We ran r2SCAN+rVV10 on UTe2Br2 in C2/m and found that its hole effective mass at 2° from [101] is 0.77 mₑ, its hole effective mass along [10−1] is 1.1 mₑ and its hole eff. mass (b direction) is 22 mₑ.
When manganese mononitride in P-1 is calculated with r²SCAN, the effective mass of holes at 22° to the ab-plane normal is 0.59 mₑ, the m_h* (14° from a) is 2.5 mₑ and the effective mass of holes at 22° to the ac-plane normal is 4.7 mₑ.
We ran r2SCAN+rVV10 on C5H6CdCl3N3O2 in C2/c and found that its hole eff. mass (b direction) is 5.6 mₑ, its effective mass of holes at 3° to the ab-plane normal is 7.2 mₑ and its m_h* (3° from a) is 14 mₑ.
We ran r²SCAN on zinc hexafluorozirconate in R-3 and found that its in-plane (ab) hole effective mass is 2.6 mₑ and its hole effective mass along the c axis is 2.7 mₑ.
When C5H7N2O3PZn in P21/c is calculated with r2SCAN+rVV10, the hole effective mass at 5° from [101] is 3.8 mₑ, the hole eff. mass (b direction) is 6.3 mₑ and the hole effective mass at 10° from [10−1] is 6.7 mₑ.
We ran r2SCAN+rVV10 on the lead cerium chloride Pb2CeCl8 in C2/m and found that its hole effective mass at 8° from [10−1] is 1.8 mₑ, its hole effective mass at 30° from [101] is 11 mₑ and its hole eff. mass (b direction) is 17 mₑ.
When Ba4BiAsO in Cmcm is calculated with r2SCAN+rVV10, the hole effective mass along the c axis is 0.27 mₑ, the hole effective mass along a is 0.32 mₑ and the hole eff. mass (b direction) is 6.7 mₑ.
We ran r²SCAN on the erbium zinc sulfide Er2ZnS4 in Pnma and found that its hole effective mass along a is 0.56 mₑ, its hole eff. mass (b direction) is 0.98 mₑ and its hole effective mass along the c axis is 1.1 mₑ.
When Ba8RhP3Cl4 in R-3m is calculated with r2SCAN+rVV10, the in-plane (ab) hole effective mass is 3.0 mₑ and the hole effective mass along the c axis is 5.7 mₑ.
When the platinum selenide PtSe in P42/mmc is calculated with r²SCAN, the in-plane (ab) hole effective mass is 1.1 mₑ and the hole effective mass along the c axis is 0.32 mₑ.
We ran r²SCAN on Na2Ca2IrO6 in C2/m and found that its hole eff. mass (b direction) is 11 mₑ, its m_h* (3° from a) is 15 mₑ and its effective mass of holes at 3° to the ab-plane normal is 48 mₑ.
When AgCuPO4 in P21/c is calculated with r²SCAN, the hole effective mass along the c axis is 9.4 mₑ and the hole eff. mass (b direction) is 14 mₑ.
When the magnesium mercury telluride MgHg3Te4 in Pmn21 is calculated with r2SCAN+rVV10, the hole effective mass along a is 0.70 mₑ, the hole eff. mass (b direction) is 0.76 mₑ and the hole effective mass along the c axis is 1.1 mₑ.
We ran r2SCAN+rVV10 on C12H16N2OS in P-1 and found that its hole effective mass at 13° from [101] is 16 mₑ.
When Li4DyY3S8 in R-3m is calculated with r²SCAN, the in-plane (ab) hole effective mass is 2.3 mₑ and the hole effective mass along the c axis is 0.45 mₑ.
We ran r2SCAN+U+rVV10 on Fe2ZrI8 in C2/m and found that its hole eff. mass (b direction) is 1.3 mₑ, its hole effective mass along a is 1.7 mₑ and its effective hole mass along the ab-plane normal is 37 mₑ.